Relaxed structures from a DFT study of the reaction O-H* + BCl3 + MeNH2 → O-BCl2* + MeNH2·HCl (first ligand exchange) on α-cristobalite SiO2(101) with 4.9 single silanols per nm²

They can include metastable forms, forms that only their symmetry keeps from distorting, and reference structures, such as a clean host or a free molecule. Many lattices were held, and may come from another functional. Learned potentials proposed many of the starting structures, and made any amorphous part.

A slab (1 B, 1 C, 3 Cl, 21 H, 1 N, 64 O and 32 Si atoms), relaxed in r2SCAN+rVV10 with the first 40 atoms held:
123
Lattice="12.8567 0 0 -2.0524 12.6918 0 0 0 25" pbc="T T F"
H 7.08 2.814 6
H 3.353 5.987 6
H -0.375 9.16 6
H 8.755 12.333 6
H 1.73 0.184 6.474
H 10.859 3.357 6.474
H 7.132 6.53 6.474
H 3.405 9.703 6.474
O 5.86 1.102 7.332
O 2.133 4.275 7.332
O 11.262 7.448 7.332
O 7.535 10.621 7.332
Si 6.589 2.542 7.355
Si 2.862 5.715 7.355
Si -0.866 8.888 7.355
Si 8.264 12.061 7.355
Si 2.254 0.295 7.843
O 9.267 0.518 7.774
Si 11.383 3.467 7.843
O 5.539 3.691 7.774
Si 7.656 6.64 7.843
O 1.812 6.864 7.774
Si 3.929 9.813 7.843
O 10.941 10.037 7.774
O 0 2.816 7.898
O 9.129 5.989 7.898
O 5.402 9.162 7.898
O 1.675 12.335 7.898
Si 5.232 0.017 8.345
O 2.383 1.84 8.29
Si 1.505 3.19 8.345
O 11.512 5.013 8.29
Si 10.634 6.363 8.345
O 7.785 8.186 8.29
Si 6.907 9.536 8.345
O 4.058 11.358 8.29
O 7.806 2.577 8.414
O 4.078 5.75 8.414
O 0.351 8.923 8.414
O 9.481 12.096 8.414
Si 5.378 4.89 8.848
Si 1.653 8.066 8.849
Si 10.774 11.24 8.842
Si 9.108 1.718 8.857
O 10.409 2.678 8.863
O 6.68 5.847 8.865
O 2.951 9.026 8.869
O -0.77 12.186 8.869
O 5.239 0.634 9.837
O 1.549 3.847 9.818
O 10.656 7.013 9.825
O 6.928 10.172 9.824
O 5.176 4.278 10.326
O 10.518 10.659 10.324
O 8.953 1.143 10.358
O 1.485 7.483 10.354
O 0.154 2.167 11.247
Si 4.658 0.471 11.33
Si 0.918 3.59 11.274
O 9.252 5.37 11.292
Si 10.014 6.793 11.289
O 5.46 8.602 11.331
Si 6.296 9.988 11.295
O 1.807 11.755 11.436
O -0.107 4.797 11.623
O 9.01 7.999 11.649
O 5.322 11.236 11.602
O 3.65 1.688 11.654
Si 5.724 4.532 11.83
Si 11.095 10.853 11.817
Si 9.473 1.373 11.881
Si 2.006 7.706 11.868
O -0.298 10.166 11.894
O 7.182 3.874 12.021
O 10.947 0.749 12.105
O 5.874 6.111 12.106
O 3.461 7.083 12.138
O 9.601 2.946 12.221
O -1.579 12.411 12.202
O 2.085 9.268 12.273
O 5.857 0.521 12.405
Si 12.497 1.098 12.363
O 2.075 3.646 12.399
Si 8.703 4.282 12.368
O 11.219 6.814 12.383
Si 5.027 7.452 12.392
O 7.492 9.998 12.38
Si 1.18 10.607 12.366
Si -0.335 5.934 12.742
Si 3.416 2.827 12.789
O 4.681 3.83 12.848
Si 8.797 9.14 12.791
O 10.109 10.095 12.848
Si 5.113 12.329 12.783
O 8.441 0.625 12.869
O 0.938 6.956 12.861
O -0.12 1.744 13.838
O 8.769 4.886 13.868
O 5.403 7.881 13.901
O 1.021 11.048 13.927
O 4.869 11.53 14.143
H 0.784 1.696 14.182
O 3.07 2.175 14.233
O -0.616 5.29 14.212
H 9.635 5.06 14.251
O 8.647 8.503 14.268
H -0.307 4.391 14.372
H 4.869 8.526 14.403
H 1.688 11.592 14.407
H 7.78 8.134 14.481
H 11.406 8.754 14.499
H 0.839 7.974 14.591
H 3.755 1.657 14.683
H 0.767 9.619 14.859
N 0.51 8.683 15.262
B 4.398 11.459 15.435
C -0.965 8.572 15.456
Cl 3.602 9.688 15.706
Cl 2.885 12.674 15.714
H -1.208 7.573 15.811
H 1.039 8.574 16.127
H -1.283 9.325 16.173
Cl 5.623 11.757 16.737

A slab (1 B, 1 C, 3 Cl, 21 H, 1 N, 64 O and 32 Si atoms), relaxed in r2SCAN+rVV10 with the first 40 atoms held:
123
Lattice="12.8567 0 0 -2.0524 12.6918 0 0 0 25" pbc="T T F"
H 7.08 2.814 6
H 3.353 5.987 6
H -0.375 9.16 6
H 8.755 12.333 6
H 1.73 0.184 6.474
H 10.859 3.357 6.474
H 7.132 6.53 6.474
H 3.405 9.703 6.474
O 5.86 1.102 7.332
O 2.133 4.275 7.332
O 11.262 7.448 7.332
O 7.535 10.621 7.332
Si 6.589 2.542 7.355
Si 2.862 5.715 7.355
Si -0.866 8.888 7.355
Si 8.264 12.061 7.355
Si 2.254 0.295 7.843
O 9.267 0.518 7.774
Si 11.383 3.467 7.843
O 5.539 3.691 7.774
Si 7.656 6.64 7.843
O 1.812 6.864 7.774
Si 3.929 9.813 7.843
O 10.941 10.037 7.774
O 0 2.816 7.898
O 9.129 5.989 7.898
O 5.402 9.162 7.898
O 1.675 12.335 7.898
Si 5.232 0.017 8.345
O 2.383 1.84 8.29
Si 1.505 3.19 8.345
O 11.512 5.013 8.29
Si 10.634 6.363 8.345
O 7.785 8.186 8.29
Si 6.907 9.536 8.345
O 4.058 11.358 8.29
O 7.806 2.577 8.414
O 4.078 5.75 8.414
O 0.351 8.923 8.414
O 9.481 12.096 8.414
Si 9.109 1.722 8.846
Si 1.651 8.065 8.847
Si 10.778 11.239 8.848
O 10.409 2.68 8.863
Si 5.376 4.891 8.852
O 6.681 5.845 8.865
O 2.953 9.021 8.869
O -0.772 12.19 8.867
O 5.267 0.639 9.836
O 1.559 3.84 9.819
O 10.656 7.004 9.829
O 6.899 10.151 9.84
O 8.954 1.135 10.34
O 5.162 4.303 10.34
O 1.453 7.465 10.337
O 10.552 10.67 10.341
O 0.147 2.128 11.207
Si 4.63 0.399 11.297
Si 0.913 3.551 11.26
O 9.189 5.375 11.26
Si 9.995 6.774 11.282
Si 6.293 9.926 11.321
O 1.791 11.678 11.287
O 5.484 8.527 11.354
O 3.616 1.609 11.636
O -0.134 4.739 11.601
O 9.019 7.997 11.651
O 5.299 11.153 11.683
Si -1.746 10.854 11.848
Si 9.469 1.393 11.854
Si 5.689 4.505 11.86
Si 1.978 7.673 11.851
O 7.153 3.846 12.028
O -0.283 10.192 11.978
O 10.929 0.756 12.111
O 3.427 7.02 12.086
O 9.595 2.965 12.188
O 5.831 6.068 12.226
O 2.09 9.227 12.248
O -1.597 12.413 12.249
Si 8.67 4.284 12.347
O 5.799 0.423 12.419
Si 12.483 1.101 12.357
O 2.059 3.589 12.397
O 11.18 6.735 12.395
Si 4.966 7.419 12.43
O 7.493 9.968 12.4
Si 1.237 10.599 12.363
Si -0.355 5.873 12.719
O 8.405 0.664 12.821
Si 3.388 2.741 12.775
O 4.656 3.738 12.844
O 0.903 6.908 12.826
Si 8.81 9.127 12.804
Si 5.112 12.33 12.77
O 10.107 10.093 12.859
O -0.141 1.807 13.81
O 8.745 4.883 13.849
O 5.218 7.931 13.935
O 1.325 11.207 13.854
H 0.759 1.736 14.165
O 3.024 2.061 14.206
H 9.604 5.125 14.208
O -0.575 5.222 14.2
O 5.027 11.663 14.247
H -0.381 4.28 14.295
O 8.66 8.476 14.278
H 4.543 8.437 14.435
H 3.6 1.358 14.534
H 7.781 8.156 14.517
H 1.927 10.74 14.484
H 0.662 7.484 14.608
H -0.562 9.573 14.769
H 11.263 8.176 15.174
N 0.485 7.919 15.524
C -0.734 8.769 15.482
B 4.786 11.973 15.52
Cl 3.04 9.433 15.643
H 1.371 8.491 15.721
Cl 5.575 0.453 15.959
H 0.405 7.168 16.206
H -0.903 9.191 16.471
Cl 5.821 11.371 16.797

A slab (1 B, 1 C, 3 Cl, 21 H, 1 N, 64 O and 32 Si atoms), relaxed in r2SCAN+rVV10 with the first 40 atoms held:
123
Lattice="12.8567 0 0 -2.0524 12.6918 0 0 0 25" pbc="T T F"
H 7.08 2.814 6
H 3.353 5.987 6
H -0.375 9.16 6
H 8.755 12.333 6
H 1.73 0.184 6.474
H 10.859 3.357 6.474
H 7.132 6.53 6.474
H 3.405 9.703 6.474
O 5.86 1.102 7.332
O 2.133 4.275 7.332
O 11.262 7.448 7.332
O 7.535 10.621 7.332
Si 6.589 2.542 7.355
Si 2.862 5.715 7.355
Si -0.866 8.888 7.355
Si 8.264 12.061 7.355
Si 2.254 0.295 7.843
O 9.267 0.518 7.774
Si 11.383 3.467 7.843
O 5.539 3.691 7.774
Si 7.656 6.64 7.843
O 1.812 6.864 7.774
Si 3.929 9.813 7.843
O 10.941 10.037 7.774
O 0 2.816 7.898
O 9.129 5.989 7.898
O 5.402 9.162 7.898
O 1.675 12.335 7.898
Si 5.232 0.017 8.345
O 2.383 1.84 8.29
Si 1.505 3.19 8.345
O 11.512 5.013 8.29
Si 10.634 6.363 8.345
O 7.785 8.186 8.29
Si 6.907 9.536 8.345
O 4.058 11.358 8.29
O 7.806 2.577 8.414
O 4.078 5.75 8.414
O 0.351 8.923 8.414
O 9.481 12.096 8.414
Si 5.379 4.893 8.849
Si 10.781 11.24 8.846
Si 9.108 1.718 8.851
O 10.405 2.681 8.864
O 6.68 5.851 8.868
Si 1.646 8.066 8.851
O 2.957 9.012 8.87
O -0.773 12.194 8.865
O 5.27 0.638 9.837
O 1.565 3.843 9.817
O 10.591 7.027 9.829
O 6.945 10.13 9.83
O 8.946 1.124 10.343
O 5.207 4.311 10.348
O 1.4 7.499 10.344
O 10.582 10.663 10.339
O 0.127 2.153 11.196
Si 4.664 0.388 11.313
Si 0.908 3.568 11.259
O 9.218 5.382 11.316
Si 10.008 6.797 11.317
Si 6.305 9.996 11.297
O 1.851 11.652 11.308
O 5.502 8.596 11.446
O 5.322 11.253 11.499
O -0.124 4.76 11.6
O 3.64 1.595 11.652
O 9.003 7.969 11.807
Si -1.696 10.881 11.836
Si 9.469 1.343 11.861
Si 5.7 4.518 11.873
O 3.43 7.007 11.94
Si 1.951 7.652 11.857
O -0.241 10.214 11.984
O 10.942 0.724 12.088
O 7.17 3.896 12.127
O 9.596 2.923 12.185
O -1.55 12.446 12.207
Si 12.487 1.106 12.336
O 5.834 6.088 12.256
O 2.11 9.195 12.307
O 5.831 0.439 12.434
O 2.063 3.572 12.393
Si 8.72 4.258 12.368
O 11.233 6.794 12.369
Si 4.921 7.421 12.39
O 7.525 10.091 12.351
Si 1.279 10.586 12.394
Si -0.345 5.885 12.743
Si 5.124 12.278 12.744
O 8.425 0.613 12.848
Si 3.395 2.735 12.774
O 4.653 3.757 12.842
O 0.958 6.84 12.848
Si 8.812 9.231 12.809
O 10.131 10.151 12.841
O -0.157 1.795 13.799
O 8.909 4.822 13.898
O 1.38 11.244 13.866
O 5.03 7.788 13.97
O 4.998 11.344 14.028
O -0.751 5.159 14.147
H 0.73 1.709 14.177
O 3.058 2.076 14.221
H 9.832 4.917 14.182
H -0.384 4.28 14.307
O 8.499 8.719 14.333
H 4.516 8.5 14.407
H 3.598 1.337 14.525
H 1.972 10.826 14.518
H 6.227 6.773 14.833
H 7.962 9.37 14.835
H 7.526 5.68 14.956
H 7.764 7.312 14.981
N 7.123 6.557 15.309
B 4.899 11.212 15.401
Cl 3.551 9.846 15.765
Cl 6.525 10.515 16.136
Cl 6.46 0.059 16.281
C 6.953 6.585 16.782
H 6.255 5.803 17.077
H 6.56 7.561 17.064
H 7.917 6.42 17.259

A slab (1 B, 1 C, 3 Cl, 21 H, 1 N, 64 O and 32 Si atoms), relaxed in r2SCAN+rVV10 with the first 40 atoms held:
123
Lattice="12.8567 0 0 -2.0524 12.6918 0 0 0 25" pbc="T T F"
H 7.08 2.814 6
H 3.353 5.987 6
H -0.375 9.16 6
H 8.755 12.333 6
H 1.73 0.184 6.474
H 10.859 3.357 6.474
H 7.132 6.53 6.474
H 3.405 9.703 6.474
O 5.86 1.102 7.332
O 2.133 4.275 7.332
O 11.262 7.448 7.332
O 7.535 10.621 7.332
Si 6.589 2.542 7.355
Si 2.862 5.715 7.355
Si -0.866 8.888 7.355
Si 8.264 12.061 7.355
Si 2.254 0.295 7.843
O 9.267 0.518 7.774
Si 11.383 3.467 7.843
O 5.539 3.691 7.774
Si 7.656 6.64 7.843
O 1.812 6.864 7.774
Si 3.929 9.813 7.843
O 10.941 10.037 7.774
O 0 2.816 7.898
O 9.129 5.989 7.898
O 5.402 9.162 7.898
O 1.675 12.335 7.898
Si 5.232 0.017 8.345
O 2.383 1.84 8.29
Si 1.505 3.19 8.345
O 11.512 5.013 8.29
Si 10.634 6.363 8.345
O 7.785 8.186 8.29
Si 6.907 9.536 8.345
O 4.058 11.358 8.29
O 7.806 2.577 8.414
O 4.078 5.75 8.414
O 0.351 8.923 8.414
O 9.481 12.096 8.414
Si 9.104 1.719 8.838
Si 5.383 4.893 8.846
Si 10.777 11.238 8.846
O 10.407 2.675 8.867
O 6.681 5.852 8.866
Si 1.651 8.065 8.86
O 2.955 9.019 8.865
O -0.774 12.191 8.867
O 5.256 0.667 9.824
O 1.553 3.808 9.838
O 10.648 6.991 9.833
O 6.912 10.176 9.831
O 8.889 1.105 10.313
O 5.237 4.288 10.338
O 10.539 10.65 10.327
O 1.466 7.501 10.363
O 1.84 11.634 11.225
Si 4.624 0.38 11.279
O 0.082 2.164 11.259
Si 0.9 3.558 11.29
O 9.22 5.357 11.311
Si 10.019 6.767 11.299
O 5.527 8.494 11.283
Si 6.299 9.913 11.299
O -0.101 4.776 11.629
O 3.582 1.559 11.661
O 9.018 7.976 11.66
O 5.275 11.104 11.696
Si 9.458 1.322 11.807
Si -1.741 10.843 11.826
Si 5.738 4.506 11.859
Si 1.975 7.683 11.897
O -0.277 10.182 11.92
O 10.907 0.641 11.975
O 9.617 2.891 12.144
O 3.448 7.047 12.08
O 7.192 3.853 12.157
O 5.848 6.066 12.232
O -1.589 12.407 12.203
Si 12.431 1.056 12.327
O 2.09 9.241 12.309
Si 1.226 10.605 12.327
O 5.813 0.434 12.383
O 2.059 3.533 12.428
Si 8.752 4.236 12.382
O 11.204 6.772 12.4
Si 4.984 7.428 12.385
O 7.48 9.945 12.399
O 8.404 0.62 12.814
Si 3.414 2.726 12.773
O 4.692 3.719 12.811
Si -0.338 5.906 12.767
Si 8.815 9.127 12.787
O 10.1 10.102 12.839
Si 5.098 12.29 12.773
O 0.947 6.877 12.852
O 1.342 11.406 13.719
O -0.275 1.702 13.811
O 8.951 4.746 13.91
O 5.12 8.035 13.879
H 9.868 4.88 14.194
O -0.717 5.191 14.183
H 6.005 8.189 14.232
O 8.499 8.5 14.25
O 3.416 2.131 14.289
O 4.967 11.823 14.324
H 6.554 2.321 14.363
H -0.258 4.372 14.402
H 0.146 1.12 14.464
H 2.797 1.427 14.586
H 4.2 11.311 14.634
H 5.036 1.822 14.813
H 9.234 8.192 14.785
H 6.363 0.802 15.006
B 0.962 11.197 15.046
N 6.05 1.787 15.074
Cl 0.18 9.566 15.372
Cl -0.317 12.59 15.575
Cl 2.458 11.466 16.183
C 6.263 2.34 16.435
H 5.913 3.37 16.455
H 7.322 2.302 16.679
H 5.691 1.734 17.137

A slab (1 B, 1 C, 3 Cl, 21 H, 1 N, 64 O and 32 Si atoms), relaxed in r2SCAN+rVV10 with the first 40 atoms held:
123
Lattice="12.8567 0 0 -2.0524 12.6918 0 0 0 25" pbc="T T F"
H 7.08 2.814 6
H 3.353 5.987 6
H -0.375 9.16 6
H 8.755 12.333 6
H 1.73 0.184 6.474
H 10.859 3.357 6.474
H 7.132 6.53 6.474
H 3.405 9.703 6.474
O 5.86 1.102 7.332
O 2.133 4.275 7.332
O 11.262 7.448 7.332
O 7.535 10.621 7.332
Si 6.589 2.542 7.355
Si 2.862 5.715 7.355
Si -0.866 8.888 7.355
Si 8.264 12.061 7.355
Si 2.254 0.295 7.843
O 9.267 0.518 7.774
Si 11.383 3.467 7.843
O 5.539 3.691 7.774
Si 7.656 6.64 7.843
O 1.812 6.864 7.774
Si 3.929 9.813 7.843
O 10.941 10.037 7.774
O 0 2.816 7.898
O 9.129 5.989 7.898
O 5.402 9.162 7.898
O 1.675 12.335 7.898
Si 5.232 0.017 8.345
O 2.383 1.84 8.29
Si 1.505 3.19 8.345
O 11.512 5.013 8.29
Si 10.634 6.363 8.345
O 7.785 8.186 8.29
Si 6.907 9.536 8.345
O 4.058 11.358 8.29
O 7.806 2.577 8.414
O 4.078 5.75 8.414
O 0.351 8.923 8.414
O 9.481 12.096 8.414
Si 9.107 1.72 8.853
O 10.409 2.676 8.866
Si 5.378 4.894 8.861
O 6.684 5.845 8.865
Si 1.649 8.069 8.857
O 2.959 9.016 8.866
Si 10.774 11.236 8.852
O -0.774 12.187 8.867
O 5.277 0.626 9.838
O 1.53 3.82 9.83
O 10.658 6.994 9.827
O 6.954 10.177 9.82
O 10.515 10.655 10.334
O 8.922 1.152 10.356
O 5.178 4.368 10.38
O 1.436 7.539 10.37
O 0.095 2.118 11.228
O 9.221 5.289 11.224
O 5.515 8.43 11.17
Si 6.281 9.858 11.239
O 1.72 11.632 11.192
Si 4.578 0.339 11.263
Si 0.871 3.541 11.273
Si 9.988 6.719 11.264
O 3.598 1.575 11.591
O -0.151 4.744 11.621
O 8.951 7.908 11.606
O 5.209 11.029 11.57
Si 9.396 1.338 11.896
Si 5.632 4.531 11.931
Si 1.894 7.737 11.913
Si 11.026 10.819 11.862
O -0.366 10.17 12.005
O 10.87 0.747 12.146
O 7.117 3.947 12.149
O 3.38 7.14 12.116
O 9.462 2.89 12.325
O -1.69 12.378 12.265
O 5.735 0.295 12.408
Si 12.428 1.087 12.378
O 2.031 3.548 12.4
Si 8.668 4.294 12.389
O 5.713 6.085 12.396
O 11.148 6.739 12.391
Si 4.925 7.49 12.361
O 1.988 9.281 12.383
O 7.411 9.894 12.389
Si 1.134 10.669 12.376
Si 5.042 12.188 12.674
O 8.343 0.487 12.795
Si 3.347 2.671 12.76
Si -0.388 5.878 12.755
O 0.874 6.887 12.843
Si 8.73 9.027 12.763
O 9.997 10.03 12.834
O 4.602 3.691 12.852
O 1.25 11.514 13.732
O -0.175 1.781 13.831
O 8.897 5.031 13.827
O 5.118 8.348 13.753
H 4.912 10.273 13.983
O 3.006 1.899 14.148
O 4.909 11.257 14.093
H 3.307 0.976 14.205
H 0.738 1.737 14.155
H 9.79 4.959 14.197
O -0.732 5.173 14.182
H 5.954 8.225 14.229
O 8.398 8.293 14.174
H -0.372 4.293 14.343
H 8.663 7.368 14.262
H 1.106 11.073 14.688
H 0.988 8.511 15.1
H -0.633 9.186 15.297
B 5.198 11.698 15.583
Cl 6.52 0.669 15.714
C 0.341 9.069 15.779
Cl 7.001 11.655 15.819
N 0.928 10.397 16.014
H 1.861 10.322 16.415
Cl 4.353 10.421 16.61
H 0.212 8.483 16.694
H 0.364 10.933 16.665

A slab (1 B, 1 C, 3 Cl, 21 H, 1 N, 64 O and 32 Si atoms), relaxed in r2SCAN+rVV10 with the first 40 atoms held:
123
Lattice="12.8567 0 0 -2.0524 12.6918 0 0 0 25" pbc="T T F"
H 7.08 2.814 6
H 3.353 5.987 6
H -0.375 9.16 6
H 8.755 12.333 6
H 1.73 0.184 6.474
H 10.859 3.357 6.474
H 7.132 6.53 6.474
H 3.405 9.703 6.474
O 5.86 1.102 7.332
O 2.133 4.275 7.332
O 11.262 7.448 7.332
O 7.535 10.621 7.332
Si 6.589 2.542 7.355
Si 2.862 5.715 7.355
Si -0.866 8.888 7.355
Si 8.264 12.061 7.355
Si 2.254 0.294 7.843
O 9.266 0.518 7.774
Si 11.383 3.467 7.843
O 5.539 3.691 7.774
Si 7.656 6.64 7.843
O 1.812 6.864 7.774
Si 3.929 9.813 7.843
O 10.942 10.037 7.774
O 0 2.816 7.898
O 9.129 5.989 7.898
O 5.402 9.162 7.898
O 1.675 12.335 7.898
Si 5.232 0.017 8.345
O 2.383 1.84 8.29
Si 1.505 3.19 8.345
O 11.512 5.013 8.29
Si 10.634 6.363 8.345
O 7.785 8.186 8.29
Si 6.907 9.536 8.345
O 4.058 11.358 8.29
O 7.806 2.577 8.414
O 4.078 5.75 8.414
O 0.351 8.923 8.414
O 9.48 12.096 8.414
Si 9.103 1.719 8.847
Si 5.381 4.891 8.849
O 10.41 2.67 8.867
O 6.679 5.852 8.866
Si 1.65 8.068 8.855
O 2.957 9.018 8.869
Si 10.777 11.239 8.852
O -0.772 12.191 8.869
O 5.267 0.652 9.824
O 1.553 3.799 9.841
O 10.682 7.014 9.819
O 6.91 10.165 9.835
O 8.879 1.138 10.334
O 5.209 4.292 10.34
O 1.438 7.52 10.362
O 10.552 10.68 10.351
O 9.269 5.303 11.204
Si 4.639 0.394 11.281
O 0.144 2.121 11.29
Si 0.93 3.536 11.303
Si 10.028 6.732 11.261
O 5.51 8.526 11.331
Si 6.299 9.942 11.312
O 1.817 11.659 11.281
O 3.589 1.581 11.611
O -0.092 4.74 11.64
O 8.994 7.916 11.616
O 5.298 11.148 11.688
Si 9.435 1.329 11.84
Si 5.732 4.505 11.858
Si 1.948 7.682 11.891
Si 11.086 10.824 11.872
O 10.895 0.65 11.972
O -0.287 10.203 11.985
O 7.206 3.892 12.084
O 3.422 7.045 12.051
O 9.605 2.891 12.22
O 5.831 6.073 12.219
Si 8.755 4.26 12.34
O -1.652 12.374 12.337
O 5.809 0.451 12.386
Si 12.408 1.058 12.356
O 2.093 3.542 12.431
O 11.197 6.74 12.382
Si 4.957 7.419 12.374
O 2.063 9.229 12.359
O 7.498 9.945 12.398
Si 1.227 10.615 12.374
O 8.416 0.593 12.848
Si 3.442 2.709 12.765
O 4.697 3.725 12.827
Si -0.347 5.878 12.764
Si 8.787 9.041 12.768
O 10.083 10.011 12.843
Si 5.074 12.305 12.811
O 0.924 6.877 12.854
O 12.523 1.805 13.802
O 8.962 4.941 13.806
O 5.02 7.966 13.903
O 1.37 11.23 13.871
H 1.267 12.18 14.014
O 3.302 1.917 14.181
H 9.861 4.905 14.164
O -0.705 5.175 14.189
O 8.453 8.339 14.189
H 8.757 7.437 14.341
H 5.861 8.208 14.322
O 4.743 11.713 14.27
H -0.306 4.314 14.362
H 12.443 1.267 14.595
H 5.42 11.297 14.835
H 3.82 2.234 14.926
H 3.8 8.772 15.061
H 1.405 8.916 15.088
H 3.323 10.328 15.208
N 3.355 9.434 15.713
C 1.968 8.992 16.015
Cl 6.061 9.847 16.278
H 2.014 8.027 16.515
H 1.505 9.726 16.672
B 4.31 9.604 16.972
Cl 3.768 11.088 17.891
Cl 4.283 8.069 17.96

A slab (16 H, 64 O and 32 Si atoms), relaxed in r2SCAN+rVV10 with the first 40 atoms held:
112
Lattice="12.8567 0 0 -2.0524 12.6918 0 0 0 25" pbc="T T F"
H 7.08 2.814 6
H 3.353 5.987 6
H -0.375 9.16 6
H 8.755 12.333 6
H 1.73 0.184 6.474
H 10.859 3.357 6.474
H 7.132 6.53 6.474
H 3.405 9.703 6.474
O 5.86 1.102 7.332
O 2.133 4.275 7.332
O 11.262 7.448 7.332
O 7.535 10.621 7.332
Si 6.589 2.542 7.355
Si 2.862 5.715 7.355
Si -0.866 8.888 7.355
Si 8.264 12.061 7.355
Si 2.254 0.294 7.843
O 9.266 0.518 7.774
Si 11.383 3.467 7.843
O 5.539 3.691 7.774
Si 7.656 6.64 7.843
O 1.812 6.864 7.774
Si 3.929 9.813 7.843
O 10.942 10.037 7.774
O 0 2.816 7.898
O 9.129 5.989 7.898
O 5.402 9.162 7.898
O 1.675 12.335 7.898
Si 5.232 0.017 8.345
O 2.383 1.84 8.29
Si 1.505 3.19 8.345
O 11.512 5.013 8.29
Si 10.634 6.363 8.345
O 7.785 8.186 8.29
Si 6.907 9.536 8.345
O 4.058 11.358 8.29
O 7.806 2.577 8.414
O 4.078 5.75 8.414
O 0.351 8.923 8.414
O 9.48 12.096 8.414
Si 9.103 1.72 8.847
Si 5.381 4.893 8.85
O 10.411 2.67 8.867
O 6.681 5.85 8.866
Si 1.65 8.066 8.857
O 2.954 9.02 8.867
Si 10.777 11.239 8.853
O -0.773 12.191 8.869
O 5.263 0.643 9.831
O 1.549 3.796 9.842
O 10.681 7.013 9.819
O 6.915 10.176 9.828
O 8.873 1.144 10.335
O 5.21 4.305 10.345
O 1.452 7.502 10.359
O 10.549 10.685 10.354
O 9.256 5.307 11.203
Si 4.618 0.393 11.284
O 0.12 2.127 11.291
Si 0.912 3.541 11.299
Si 10.019 6.736 11.257
O 5.479 8.528 11.275
Si 6.273 9.939 11.288
O 1.759 11.68 11.274
O 3.597 1.606 11.614
O -0.109 4.748 11.627
O 8.982 7.921 11.602
O 5.27 11.151 11.651
Si 9.408 1.336 11.847
Si 5.72 4.537 11.865
Si 1.946 7.686 11.894
Si 11.06 10.832 11.883
O 10.868 0.659 11.993
O -0.318 10.211 12.026
O 7.189 3.914 12.111
O 3.418 7.06 12.093
O 9.579 2.897 12.233
O 5.824 6.102 12.228
Si 8.741 4.274 12.347
O 2.051 9.244 12.312
O -1.681 12.383 12.35
O 5.776 0.413 12.408
Si 12.384 1.07 12.36
O 2.067 3.542 12.433
O 11.179 6.744 12.385
Si 4.955 7.459 12.381
O 7.46 9.933 12.387
Si 1.207 10.618 12.374
O 8.378 0.603 12.845
Si 3.431 2.733 12.764
O 4.678 3.758 12.831
Si -0.358 5.884 12.755
O 0.909 6.883 12.845
Si 8.756 9.041 12.753
O 10.041 10.024 12.844
Si 5.067 12.282 12.801
O 12.507 1.823 13.805
O 8.969 4.963 13.809
O 5.091 8.075 13.874
O 1.411 11.227 13.866
H 1.191 12.153 14.025
H 9.882 4.947 14.135
O 3.29 1.967 14.197
O -0.717 5.162 14.173
H 5.981 8.262 14.201
O 8.418 8.316 14.168
H -0.332 4.289 14.316
H 8.7 7.399 14.274
O 4.94 11.652 14.283
H 4.208 11.047 14.441
H 12.389 1.289 14.595
H 3.908 2.226 14.884

A slab (1 B, 2 Cl, 15 H, 64 O and 32 Si atoms), relaxed in r2SCAN+rVV10 with the first 40 atoms held:
114
Lattice="12.8567 0 0 -2.0524 12.6918 0 0 0 25" pbc="T T F"
H 7.08 2.814 6
H 3.353 5.987 6
H -0.375 9.16 6
H 8.755 12.333 6
H 1.73 0.184 6.474
H 10.859 3.357 6.474
H 7.132 6.53 6.474
H 3.405 9.703 6.474
O 5.86 1.102 7.332
O 2.133 4.275 7.332
O 11.262 7.448 7.332
O 7.535 10.621 7.332
Si 6.589 2.542 7.355
Si 2.862 5.715 7.355
Si -0.866 8.888 7.355
Si 8.264 12.061 7.355
Si 2.254 0.295 7.843
O 9.267 0.518 7.774
Si 11.383 3.467 7.843
O 5.539 3.691 7.774
Si 7.656 6.64 7.843
O 1.812 6.864 7.774
Si 3.929 9.813 7.843
O 10.941 10.037 7.774
O 0 2.816 7.898
O 9.129 5.989 7.898
O 5.402 9.162 7.898
O 1.675 12.335 7.898
Si 5.232 0.017 8.345
O 2.383 1.84 8.29
Si 1.505 3.19 8.345
O 11.512 5.013 8.29
Si 10.634 6.363 8.345
O 7.785 8.186 8.29
Si 6.907 9.536 8.345
O 4.058 11.358 8.29
O 7.806 2.577 8.414
O 4.078 5.75 8.414
O 0.351 8.923 8.414
O 9.481 12.096 8.414
Si 10.777 11.238 8.849
Si 9.107 1.72 8.855
O 10.409 2.676 8.865
Si 5.379 4.893 8.854
O 6.681 5.848 8.865
Si 1.652 8.064 8.852
O 2.952 9.024 8.867
O -0.772 12.189 8.868
O 5.236 0.645 9.836
O 1.521 3.839 9.819
O 10.664 7.011 9.82
O 6.933 10.181 9.821
O 1.466 7.479 10.348
O 10.549 10.661 10.341
O 8.929 1.15 10.356
O 5.19 4.323 10.355
O 0.099 2.153 11.242
O 9.209 5.335 11.22
O 5.454 8.523 11.218
Si 4.59 0.427 11.297
Si 0.856 3.587 11.262
Si 9.984 6.757 11.256
Si 6.25 9.936 11.256
O 1.715 11.716 11.282
O 3.589 1.643 11.65
O -0.178 4.783 11.598
O 8.957 7.959 11.583
O 5.239 11.148 11.586
Si 9.4 1.36 11.894
Si 5.672 4.546 11.888
Si 1.932 7.688 11.886
Si 11.03 10.855 11.873
O 10.876 0.758 12.147
O 7.142 3.933 12.135
O 3.408 7.099 12.15
O -0.356 10.213 12.067
O 2.035 9.264 12.242
O 9.515 2.927 12.274
O 5.793 6.115 12.254
Si 1.175 10.616 12.33
O -1.674 12.413 12.264
O 5.756 0.418 12.416
Si 12.428 1.118 12.384
O 2.024 3.639 12.377
Si 8.689 4.309 12.372
O 11.14 6.783 12.388
Si 4.955 7.489 12.372
O 7.406 9.941 12.389
Si -0.4 5.912 12.743
Si 8.721 9.07 12.741
O 8.345 0.574 12.831
Si 3.342 2.79 12.774
O 4.622 3.776 12.848
O 0.877 6.903 12.827
O 9.993 10.069 12.834
Si 5.034 12.25 12.762
O -0.18 1.797 13.843
O 8.918 5.019 13.823
O 5.192 8.189 13.824
O 1.347 11.305 13.807
O 8.374 8.331 14.15
H 0.735 1.779 14.165
O 2.937 2.149 14.208
H 9.819 4.96 14.174
O -0.755 5.202 14.165
H 6.098 8.147 14.166
O 4.774 11.518 14.183
H 8.721 7.44 14.283
H 4.986 10.58 14.263
H -0.348 4.35 14.356
H 3.497 1.499 14.655
B 1.869 11.082 15.013
Cl 2.321 9.488 15.58
Cl 2.04 12.447 16.125
